Computed values

## amorphous SiO2 with 4.1 OH per nm², reaction PhPO3H2 → C6H6O3P* + H* (by O-H scission, opening one of the surface's Si-O bonds; PhPO3H2 = phenylphosphonic acid), 1.45 nm² cell, gas at 10 Pa
transition-state theory on rev-vdW-DF2//r2SCAN+rVV10 results
remark: this method missed its lab check on sticking probabilities; one patch of a glass that a learned potential made; the product can fall back, so it assumes a further step that takes 1 s; the slab has a lower form; with estimated vibrations
log10(net TOF / s⁻¹) at 150 °C, without competing reactions: -5.4
log10(net TOF / s⁻¹) at 250 °C, without competing reactions: -5.8
log10(net TOF / s⁻¹) at 350 °C, without competing reactions: -7.5
log10(net TOF / s⁻¹) at 450 °C, without competing reactions: -8.7

## bare (111) face of platinum, reaction MoO2Cl2 → MoO2Cl* + Cl* at a full inhibitor layer of bis(dimethylamino)dimethylsilane (bound by SiMe2(NMe2)2 → SiC6H17N2* + ½ H2; 1.2 per nm²), less one molecule per cell,, lateral cell area 1.67 nm², under 10 Pa of gas
transition-state theory on rev-vdW-DF2//r2SCAN+rVV10 results
remark: not checked against measurements; the product can fall back, so it assumes a further step that takes 1 s; with estimated vibrations
log10(net TOF / s⁻¹) at 250 °C, without competing reactions: 1.8
log10(net TOF / s⁻¹) at 400 °C, without competing reactions: -1.5
log10(net TOF / s⁻¹) at 550 °C, without competing reactions: -3.6

## bare (0001) face of ruthenium, reaction [C4H8O3P]H* + RuO4 → [C4H8O3P]ORuO2(OH)* at a full inhibitor layer of butylphosphonic acid (bound by BuPO3H2 → PC4H10O3* + ½ H2; 5.7 per nm²), lateral cell area 1.57 nm², under 10 Pa of gas
transition-state theory on optB88-vdW//r2SCAN+rVV10 results
remark: not checked against measurements; each molecule is taken to wait as the bound ion; the adsorbed precursor is ionized, so this holds only at about one per cell; the reference layer relaxed to a lower form; with estimated vibrations
log10(net TOF / s⁻¹) at 150 °C, without competing reactions: -4.9
log10(net TOF / s⁻¹) at 250 °C, without competing reactions: -2.8
log10(net TOF / s⁻¹) at 350 °C, without competing reactions: -2.3

## TiN (100), bare, reaction [C6H6N]* + Ru(PhEt)(Et-chd) → [C6H6N]Ru(PhEt)* + Et-chd (Ru(PhEt)(Et-chd) = (1-ethyl-1,4-cyclohexadiene)(ethylbenzene)ruthenium) at a full inhibitor layer of aniline (bound by aniline → C6H6N* + ½ H2; 4.5 per nm²), less one molecule per cell,, lateral cell area 1.78 nm², under 10 Pa of gas
transition-state theory on rev-vdW-DF2//r2SCAN+rVV10 results
remark: not checked against measurements; from a constrained structure, not a true saddle; its electronic state is in doubt; with estimated vibrations
log10(net TOF / s⁻¹) at 150 °C, without competing reactions: -24.0
log10(net TOF / s⁻¹) at 250 °C, without competing reactions: -19.7
log10(net TOF / s⁻¹) at 350 °C, without competing reactions: -16.7

## amorphous Si$_{3}$N$_{4}$ with 4.3×10¹⁴ cm⁻² NH$_{2}$ and 4.3×10¹⁴ cm⁻² NH, reaction N-H* + Mo(NtBu)2(NMe2)2 → N-Mo(NtBu)2(NMe2)* + HNMe2 (Mo(NtBu)2(NMe2)2 = bis(tert-butylimido)bis(dimethylamido)molybdenum) at a full inhibitor layer of acetylacetone (enol) (bound by Hacac + NH2* → C5H7O2* + NH3; 3.4 per nm²), lateral cell area 1.16 nm², under 10 Pa of gas
transition-state theory on rev-vdW-DF2//r2SCAN+rVV10 results
remark: not checked against measurements; crowded by its periodic images; from a constrained structure, not a true saddle; its edge-sharing tetrahedra may be unusually reactive; one patch of a glass that a learned potential made; the final products' energy is unknown; the slab has a lower form; with estimated vibrations
log10(net TOF / s⁻¹) at 150 °C, without competing reactions: -86.6
log10(net TOF / s⁻¹) at 250 °C, without competing reactions: -71.0
log10(net TOF / s⁻¹) at 350 °C, without competing reactions: -60.4

## H/Si(100)-(2×1) at one H per dimer atom, reaction HfI4 → HfI3* + I* (opening one of the surface's Si-Si bonds), lateral cell area 1.18 nm², under 10 Pa of gas
transition-state theory on HSE06-D3(BJ)//r2SCAN+rVV10 results
remark: r2SCAN+rVV10 missed its lab check on sticking probabilities; a lower path may exist; the product can fall back, so it assumes a further step that takes 1 s; with estimated vibrations
log10(net TOF / s⁻¹) at 150 °C, without competing reactions: -28.4
log10(net TOF / s⁻¹) at 250 °C, without competing reactions: -25.8
log10(net TOF / s⁻¹) at 350 °C, without competing reactions: -24.0
log10(net TOF / s⁻¹) at 450 °C, without competing reactions: -22.7

## bare (110) face of tungsten, reaction [C5H4N]* + Hf(NMe2)4 → NMe2* + [C5H4N]Hf(NMe2)3* (Hf(NMe2)4 = tetrakis(dimethylamido)hafnium) at a full inhibitor layer of pyridine (bound by pyridine → C5H4N* + ½ H2; 4.7 per nm²), less one molecule per cell,, lateral cell area 1.48 nm², under 10 Pa of gas
transition-state theory on rev-vdW-DF2//r2SCAN+rVV10 results
remark: not checked against measurements; from a constrained structure, not a true saddle; the product can fall back, so it assumes a further step that takes 1 s; the true top may be higher; with estimated vibrations
log10(net TOF / s⁻¹) at 150 °C, without competing reactions: -17.1
log10(net TOF / s⁻¹) at 250 °C, without competing reactions: -17.6
log10(net TOF / s⁻¹) at 350 °C, without competing reactions: -17.9

## bare (111) face of copper, reaction [I]* + Ru(EtCp)2 → EtCp* + [I]Ru(EtCp) (Ru(EtCp)2 = bis(ethylcyclopentadienyl)ruthenium) at a full inhibitor layer of iodoethane (bound by EtI → C2H5* + I*; 2.7 per nm²), lateral cell area 1.48 nm², under 10 Pa of gas
transition-state theory on r2SCAN+rVV10 results
remark: not checked against measurements; no saddle was found; the products lie above the transition state; with estimated vibrations
log10(net TOF / s⁻¹) at 150 °C, without competing reactions: -35.7
log10(net TOF / s⁻¹) at 250 °C, without competing reactions: -28.3
log10(net TOF / s⁻¹) at 350 °C, without competing reactions: -23.3

## hydroxylated m-ZrO$_{2}$($\bar{1}$11) with 4.5 bridging OH/nm², reaction [C5H7O2]* + MoCl5 → Cl* + [C5H7O2]MoCl4* at a full inhibitor layer of acetylacetone (enol) (bound by Hacac + OH* → C5H7O2* + H2O; 3.0 per nm²), less one molecule per cell,, lateral cell area 1.33 nm², under 10 Pa of gas
transition-state theory on r2SCAN+rVV10 results
remark: not checked against measurements; no saddle was found; other bonds change too; the product can fall back, so it assumes a further step that takes 1 s; the products lie above the transition state; the reference layer relaxed to a lower form; with estimated vibrations
log10(net TOF / s⁻¹) at 250 °C, without competing reactions: -14.1
log10(net TOF / s⁻¹) at 400 °C, without competing reactions: -14.1
log10(net TOF / s⁻¹) at 550 °C, without competing reactions: -14.0

## amorphous WO3 with 4.1 OH per nm² (a model of tungsten's native oxide), reaction C4H9S* → C4H8 + S* + H* at a full inhibitor layer of butanethiol (bound by BuSH + OH* → C4H9S* + H2O; 4.1 per nm²), 1.46 nm² cell
transition-state theory on ωB97M-V//r2SCAN+rVV10 results
remark: r2SCAN+rVV10 missed its lab check on layers' densities and losses; one patch of a glass that a learned potential made; the loss may only thin the layer
log10(net TOF / s⁻¹) at 150 °C, without competing reactions: -12.2
log10(net TOF / s⁻¹) at 250 °C, without competing reactions: -7.4
log10(net TOF / s⁻¹) at 350 °C, without competing reactions: -4.2
log10(net TOF / s⁻¹) at 450 °C, without competing reactions: -1.8

## bare (110) face of molybdenum, reaction MoO2Cl2 → MoO2Cl* + Cl* at a full inhibitor layer of (diethylamino)trimethylsilane (bound by SiMe3(NEt2) → C4H10N* + SiC3H9*; 1.3 per nm²), lateral cell area 1.54 nm², under 10 Pa of gas
transition-state theory on rev-vdW-DF2//r2SCAN+rVV10 results
remark: not checked against measurements; a lower path may exist; from a constrained structure, not a true saddle; the inhibitors move aside, over an unknown barrier; the top may be a constrained point on the way into the layer; with estimated vibrations
log10(net TOF / s⁻¹) at 250 °C, without competing reactions: 1.3
log10(net TOF / s⁻¹) at 400 °C, without competing reactions: 0.9
log10(net TOF / s⁻¹) at 550 °C, without competing reactions: 0.7

## Cu$_{2}$O(100) with 5.6×10¹⁴ cm⁻² bridging OH (copper native oxide model), reaction SiMe2(NMe2)2 → SiMe2(NMe2)* + NMe2* (with further changes of bonds; SiMe2(NMe2)2 = bis(dimethylamino)dimethylsilane), lateral cell area 1.43 nm², under 10 Pa of gas
transition-state theory on rev-vdW-DF2//r2SCAN+rVV10 results
remark: this method missed its lab check on sticking probabilities; other bonds change too; the saddle covers only part of the step; with estimated vibrations
log10(net TOF / s⁻¹) at 150 °C, without competing reactions: -12.8
log10(net TOF / s⁻¹) at 250 °C, without competing reactions: -11.0
log10(net TOF / s⁻¹) at 350 °C, without competing reactions: -9.7
log10(net TOF / s⁻¹) at 450 °C, without competing reactions: -8.8

## amorphous Ta$_{2}$O$_{5}$ surface with an OH density of 4.7 nm⁻², reaction O-H* + Ru(EtCp)(NC4H4) → O-Ru(EtCp)* + pyrrole (Ru(EtCp)(NC4H4) = (ethylcyclopentadienyl)(pyrrolyl)ruthenium), lateral cell area 1.27 nm², under 10 Pa of gas
transition-state theory on rev-vdW-DF2//r2SCAN+rVV10 results
remark: this method missed its lab check on sticking probabilities; a lower path may exist; one patch of a glass that a learned potential made; the slab has a lower form
log10(net TOF / s⁻¹) at 150 °C, without competing reactions: -3.1
log10(net TOF / s⁻¹) at 250 °C, without competing reactions: 0.8
log10(net TOF / s⁻¹) at 350 °C, without competing reactions: 2.0
log10(net TOF / s⁻¹) at 450 °C, without competing reactions: 1.8

## bare C54-TiSi2(001), reaction Ru(tmm)(CO)3 → Ru(tmm)(CO)2* + CO* (Ru(tmm)(CO)3 = tricarbonyl(trimethylenemethane)ruthenium) at a full inhibitor layer of butanethiol (bound by BuSH → C4H9S* + H*; 5.1 per nm²), less one molecule per cell,, 1.57 nm² cell, gas at 10 Pa
transition-state theory on optB88-vdW//r2SCAN+rVV10 results
remark: not checked against measurements; from a constrained structure, not a true saddle; the product can fall back, so it assumes a further step that takes 1 s; the slab has a lower form; with estimated vibrations
log10(net TOF / s⁻¹) at 150 °C, without competing reactions: -18.0
log10(net TOF / s⁻¹) at 250 °C, without competing reactions: -17.5
log10(net TOF / s⁻¹) at 350 °C, without competing reactions: -17.1

## amorphous HfO2 with 6.7 OH per nm², reaction O-H* + Hf(NMe2)4 → O-Hf(NMe2)3* + HNMe2 (Hf(NMe2)4 = tetrakis(dimethylamido)hafnium) at a full inhibitor layer of methoxytrimethylsilane (bound by SiMe3(OMe) + H* → SiC3H9* + CH4O; 2.5 per nm²), 1.19 nm² cell, gas at 10 Pa
transition-state theory on rev-vdW-DF2//r2SCAN+rVV10 results
remark: not checked against measurements; a surface atom is drawn up, over an unknown barrier; one patch of a glass that a learned potential made; the top may be a constrained point on the way into the layer; with estimated vibrations
log10(net TOF / s⁻¹) at 150 °C, without competing reactions: -16.3
log10(net TOF / s⁻¹) at 250 °C, without competing reactions: -14.2
log10(net TOF / s⁻¹) at 350 °C, without competing reactions: -12.8

## amorphous Al2O3 with 7.2 OH per nm², reaction OH* + iPrOH → OiPr* + H2O (iPrOH = isopropanol), 1.11 nm² cell, gas at 10 Pa
transition-state theory on ωB97M-V//r2SCAN+rVV10 results
remark: r2SCAN+rVV10 missed its lab check on sticking probabilities; one patch of a glass that a learned potential made; the slab has a lower form
log10(net TOF / s⁻¹) at 150 °C, without competing reactions: 0.4
log10(net TOF / s⁻¹) at 250 °C, without competing reactions: 0.9
log10(net TOF / s⁻¹) at 350 °C, without competing reactions: 0.6
log10(net TOF / s⁻¹) at 450 °C, without competing reactions: 0.5

## amorphous TiO$_{2}$ surface with an OH density of 4.1 nm⁻², reaction O-[C4H12NSi]* + Hf(NMe2)4 → O-Hf(NMe2)3* + [C4H12NSi]NMe2* (Hf(NMe2)4 = tetrakis(dimethylamido)hafnium) at a full inhibitor layer of bis(dimethylamino)dimethylsilane (bound by SiMe2(NMe2)2 + H* → SiC4H12N* + C2H7N; 2.0 per nm²), less one molecule per cell,, lateral cell area 1.46 nm², under 10 Pa of gas
transition-state theory on r2SCAN+rVV10 results
remark: not checked against measurements; from a constrained structure, not a true saddle; one patch of a glass that a learned potential made; the product can fall back, so it assumes a further step that takes 1 s; the true top may be higher; with estimated vibrations
log10(net TOF / s⁻¹) at 150 °C, without competing reactions: -9.4
log10(net TOF / s⁻¹) at 250 °C, without competing reactions: -7.1
log10(net TOF / s⁻¹) at 350 °C, without competing reactions: -8.8

## Ru(0001) surface covered by disordered RuO$_{2}$ with 3.8 OH/nm² (Ru native-oxide model), reaction HfCl4 → HfCl3* + Cl* at a full inhibitor layer of (dimethylamino)trimethylsilane (bound by SiMe3(NMe2) + H* → SiC3H9* + C2H7N; 2.5 per nm²), less one molecule per cell,, lateral cell area 1.57 nm², under 10 Pa of gas
transition-state theory on optB88-vdW//r2SCAN+rVV10 results
remark: not checked against measurements; its electronic state is in doubt; one patch of a glass that a learned potential made; the product can fall back, so it assumes a further step that takes 1 s; with estimated vibrations
log10(net TOF / s⁻¹) at 150 °C, without competing reactions: -5.9
log10(net TOF / s⁻¹) at 250 °C, without competing reactions: -4.7
log10(net TOF / s⁻¹) at 350 °C, without competing reactions: -4.0

## AlN(0001) with a mixed 3:1 NH$_{2}$:NH$_{3}$ termination, one group on every top Al atom, reaction N-H* + Hf(NMe2)4 → N-Hf(NMe2)3* + HNMe2 (Hf(NMe2)4 = tetrakis(dimethylamido)hafnium), lateral cell area 1.00 nm², under 10 Pa of gas
transition-state theory on optB88-vdW//r2SCAN+rVV10 results
remark: r2SCAN+rVV10 missed its lab check on sticking probabilities; crowded by its periodic images; includes a surface proton's move; the polar slab has an unscreened field
log10(net TOF / s⁻¹) at 150 °C, without competing reactions: -2.9
log10(net TOF / s⁻¹) at 250 °C, without competing reactions: -3.2
log10(net TOF / s⁻¹) at 350 °C, without competing reactions: -3.4
log10(net TOF / s⁻¹) at 450 °C, without competing reactions: -3.5

## amorphous InGaZnO4 with 6.9 OH per nm², reaction [C6H6N]* + MoO2Cl2 → Cl* + [C6H6N]MoO2Cl at a full inhibitor layer of aniline (bound by aniline + OH* → C6H6N* + H2O; 4.3 per nm²), 1.16 nm² cell, gas at 10 Pa
transition-state theory on rev-vdW-DF2//r2SCAN+rVV10 results
remark: not checked against measurements; from a constrained structure, not a true saddle; one patch of a glass that a learned potential made; the slab has a lower form; with estimated vibrations
log10(net TOF / s⁻¹) at 250 °C, without competing reactions: -4.1
log10(net TOF / s⁻¹) at 400 °C, without competing reactions: -3.2
log10(net TOF / s⁻¹) at 550 °C, without competing reactions: -2.6

## 4H-SiC(0001) with 1 ML of OH (one atop each surface Si), reaction O-H* + MoF6 → O-MoF5* + HF, lateral cell area 0.98 nm², under 10 Pa of gas
transition-state theory on rev-vdW-DF2//r2SCAN+rVV10 results
remark: this method missed its lab check on sticking probabilities; a higher saddle may lie on the way; an electron probably moves on adsorption; on the hexagonally stacked one of this polytype's two terraces
log10(net TOF / s⁻¹) at 150 °C, without competing reactions: -3.0
log10(net TOF / s⁻¹) at 250 °C, without competing reactions: -2.6
log10(net TOF / s⁻¹) at 350 °C, without competing reactions: -2.3
log10(net TOF / s⁻¹) at 450 °C, without competing reactions: -2.1